Within r²SCAN+rVV10, monolayer HfSe2 on NbS2 is found to have a rigid work of separation of 0.272 J/m^2, an interfacial separation d_int of 3.30 Å, a contact work function of 6.290 eV and a change in vacuum level upon adsorption of the 2D material of -0.368 eV.
TiAl(101)/ZrO2(210) (polar orthorhombic hafnia type) was studied in r²SCAN+rVV10 (remark: this method failed a lab check: a work of adhesion's change between two substrates), where its work of separation W_sep equals 1.94 J/m^2, its adhesion energy Wad (capped at twice the metal's surface energy) equals 1.94 J/m^2 and its wetting angle θ equals 93 °.
the In0.0625Al0.9375As0.8125P0.1875/Ge heterojunction (substrate: GaAs(110)) was studied in HSE06 + spin-orbit coupling, where its VBO (first layer relative to the second layer) equals -1.269 eV, its calculated bandgap of the first layer equals 1.984 eV and its calculated bandgap of the second layer equals 0.711 eV.
S_Si at the A-type NiSi2/Si(111) interface (areal density 1.95 × 10¹⁴ cm⁻²) was studied in r2SCAN (remark: a lone dopant may differ; an idealized interface; this method failed its lab check), where its n-type Schottky barrier ΦBn equals 0.26 eV and its hole barrier height equals 0.52 eV.
Within r2SCAN, Ni3Ge on 6H-SiC(000-1) is found to have an areal energy density of the interface of 1.11 J/m^2.
trigonal SrZn2As2(10-11) covered by rhombohedral MoB2(10-14) was studied in r²SCAN+rVV10 (remark: this method failed a lab check: work of separation), where its work of separation W_sep equals 1.44 J/m^2.
Within r²SCAN+rVV10, Pm-3m CsPbF3(100) on I4/mmm Ba2ZrO4(001) is found to have a work of separation W_sep of 0.71 J/m^2, a closest atomic contact across the interface of 2.30 Å and an interfacial dipole shift of 1.36 eV.
Within r²SCAN with HSE06 band edges, Nb3Te deposited on 6H-SiC(0001) (remark: this method failed its lab check) is found to have a Schottky barrier height for electrons of 0.62 eV and a Schottky barrier height for holes of 2.29 eV.
tetragonal InGaAs2(001) [zincblende (100)] deposited on cubic NaBr(100) was studied in r²SCAN+rVV10 with HSE06 band edges, where its VBO (film relative to the substrate) equals 3.01 eV and its CBO (film relative to the substrate) equals -1.76 eV.
tetragonal InGaAs2(001) [zincblende (100)] covered by rock-salt NiO(100) was studied in r²SCAN+rVV10, where its work of separation W_sep equals 1.04 J/m^2, its closest atomic contact across the interface equals 1.97 Å and its interfacial dipole shift equals -0.77 eV.
Within r²SCAN+rVV10, rhombohedral LaCuO2(01-12) covered by tetragonal TiAl3(101) is found to have a closest atomic contact across the interface of 1.82 Å and an interfacial dipole shift of 1.82 eV.
MgPd deposited on Si(111) was studied in r2SCAN, where its areal energy density of the interface equals 0.44 J/m^2.
Within HSE06, C54-TiSi2(010)//Si(001) interface, La on Ti site (areal density 1.35 × 10¹⁴ cm⁻²) (remark: the contact is strongly strained; a lone dopant may differ; an idealized interface; the same calculation in r2SCAN failed its lab check) is found to have an E_seg (bulk C54-TiSi2 → interface) of -3.59 eV.
cubic CdS(100) covered by cubic NdSe(100) was studied in r²SCAN+rVV10 (remark: this method failed a lab check: work of separation), where its work of separation W_sep equals 1.44 J/m^2.
orthorhombic AlGaN2(100) [wurtzite (11-20)] covered by monoclinic AlGa3N4(010) [wurtzite (11-20)] was studied in r²SCAN+rVV10, where its work of separation W_sep equals 5.02 J/m^2, its closest atomic contact across the interface equals 1.88 Å and its interfacial dipole shift equals 0.24 eV.
orthorhombic CaMnO3(001) covered by orthorhombic Y3GaO6(110) was studied in r²SCAN+rVV10, where its work of separation W_sep equals 2.33 J/m^2, its closest atomic contact across the interface equals 1.97 Å and its interfacial dipole shift equals -1.24 eV.
the GaAs/AlAs1−xPx (x = 0.75) heterojunction (substrate: GaAs(001)) was studied in HSE06 + spin-orbit coupling, where its CBO (second layer relative to the first layer) equals -0.247 eV, its VBO (first layer relative to the second layer) equals 0.813 eV, its calculated bandgap of the first layer equals 1.304 eV and its calculated bandgap of the second layer equals 1.870 eV.
cubic BeSe(110) deposited on tetragonal MnO2(100) was studied in r²SCAN+rVV10 with HSE06 band edges, where its VBO (film relative to the substrate) equals 0.99 eV and its CBO (film relative to the substrate) equals 2.55 eV.
Pnma Sr2Sn(001) on I-42d MgGeAs2(110) was studied in r²SCAN+rVV10 with HSE06 band edges, where its VBO (film relative to the substrate) equals 0.99 eV and its CBO (film relative to the substrate) equals 0.01 eV.
Within r²SCAN+rVV10, tetragonal SrWO4(001) covered by orthorhombic ZrPtGe(100) (remark: this method failed a lab check: work of separation) is found to have a work of separation W_sep of 2.21 J/m^2.
the Si1−xGex (x = 0.8125)/Si heterojunction (substrate: Si(001)) was studied in HSE06 + spin-orbit coupling, where its CBO (second layer relative to the first layer) equals -0.298 eV, its VBO (first layer relative to the second layer) equals 0.850 eV, its calculated bandgap of the first layer equals 0.571 eV and its calculated bandgap of the second layer equals 1.123 eV.
Within r²SCAN+rVV10, trigonal SnSe2(0001) covered by orthorhombic PdF4(110) is found to have a work of separation W_sep of 0.38 J/m^2, a closest atomic contact across the interface of 2.68 Å and an interfacial dipole shift of 2.58 eV.
cubic ErNiSb(110) covered by β-K2SO4(001) was studied in r²SCAN+rVV10, where its work of separation W_sep equals 0.57 J/m^2, its closest atomic contact across the interface equals 2.31 Å and its interfacial dipole shift equals -2.54 eV.
Within r²SCAN+rVV10, V(110) on LaOCl(001) (matlockite structure) (remark: this method failed a lab check: a work of adhesion's change between two substrates) is found to have a work of separation W_sep of 0.94 J/m^2, an adhesion energy Wad (capped at twice the metal's surface energy) of 0.94 J/m^2 and a wetting angle θ of 133 °.
tetragonal TaO2(100) on orthorhombic LaAsTe(001) was studied in r²SCAN+rVV10 with HSE06 band edges (remark: this method failed a lab check: a barrier's change between two metals on one substrate), where its Schottky barrier height for electrons equals 0.03 eV and its Schottky barrier height for holes equals 0.42 eV.
cubic Ar(111) covered by rhombohedral Bi2GeTe4(0001) was studied in r²SCAN+rVV10, where its work of separation W_sep equals 0.12 J/m^2, its closest atomic contact across the interface equals 3.95 Å and its interfacial dipole shift equals 0.08 eV.
Within r²SCAN+rVV10, cubic ScPdSb(110) covered by cubic PtSn2(110) (remark: this method failed a lab check: work of separation) is found to have a work of separation W_sep of 2.04 J/m^2.
Within r²SCAN+rVV10 with HSE06 band edges, Fd-3m Si(100) on P63mc MgTe(11-20) is found to have a VBO (film relative to the substrate) of 1.37 eV and a CBO (film relative to the substrate) of -0.63 eV.
Within r²SCAN+rVV10, the 1L HfSe2/V(110) interface is found to have a rigid work of separation of 2.039 J/m^2, an interfacial separation d_int of 2.031 Å, a contact work function of 5.046 eV and a change in vacuum level upon adsorption of the 2D material of -0.366 eV.
Within r²SCAN+rVV10 with HSE06 band edges, P4/mmm TiAl(110) on Pm-3m SrTiO3(100) (remark: this method failed a lab check: a barrier's change between two metals on one substrate) is found to have a Schottky barrier height for electrons of 0.21 eV and a Schottky barrier height for holes of 3.13 eV.
Pd(111)/zircon-structured ScPO4(100) was studied in r²SCAN+rVV10 with HSE06 band edges, where its Schottky barrier height for electrons equals 2.67 eV.
Within r²SCAN+rVV10, Cmcm TaB(010) on Cmc21 ZrGeTe4(010) (remark: this method failed a lab check: work of separation) is found to have a work of separation W_sep of 2.44 J/m^2.